r²SCAN predicts that tetragonal Ga₃CuCo₂ (P4/mmm) has a Co-3d N(EF) per eV per Co atom of 0.53, a Cu-3d N(EF) per eV per Cu atom of 0.071, a Ga-4s N(EF) per eV per Ga atom of 0.031 and a Ga-4p N(EF) per eV per Ga atom of 0.15. r²SCAN predicts that orthorhombic In₅Ni₂Ca (Immm) has a Ca-3d N(EF) per eV per Ca atom of 0.21, a Ni-3d N(EF) per eV per Ni atom of 0.38, an In-5s N(EF) per eV per In atom of 0.040 and an In-5p N(EF) per eV per In atom of 0.24. r²SCAN gives monoclinic Au₃AgPt (C2/c) a Pt-5d N(EF) per eV per Pt atom of 0.38, an Ag-4d N(EF) per eV per Ag atom of 0.046 and an Au-5d N(EF) per eV per Au atom of 0.094. r²SCAN predicts that La2Ru3Ge (R-3m) has a La-5d N(EF) per eV per La atom of 0.21, a La-4f N(EF) per eV per La atom of 0.072, a Ru-4d N(EF) per eV per Ru atom of 1.23, a Ge-4s N(EF) per eV per Ge atom of 0.008 and a Ge-4p N(EF) per eV per Ge atom of 0.23. r²SCAN predicts that ScNi2Zn4 (I4/mmm) has a Sc-3d N(EF) per eV per Sc atom of 0.71, a Ni-3d N(EF) per eV per Ni atom of 0.63 and a Zn-3d N(EF) per eV per Zn atom of 0.012. r²SCAN gives Au2ZnSn (Pmmn) an Au-5d N(EF) per eV per Au atom of 0.084, a Zn-3d N(EF) per eV per Zn atom of 0.006, a Sn-5s N(EF) per eV per Sn atom of 0.074 and a Sn-5p N(EF) per eV per Sn atom of 0.53. r²SCAN gives HfZr2N (Immm) a Hf-5d N(EF) per eV per Hf atom of 0.47, a Zr-4d N(EF) per eV per Zr atom of 0.58 and a N-2p N(EF) per eV per N atom of 0.049. r²SCAN gives trigonal InTiHfN (P3̄m1) a Hf-5d N(EF) per eV per Hf atom of 0.40, a Ti-3d N(EF) per eV per Ti atom of 1.01, an In-5s N(EF) per eV per In atom of 0.013, an In-5p N(EF) per eV per In atom of 0.13 and a N-2p N(EF) per eV per N atom of 0.041.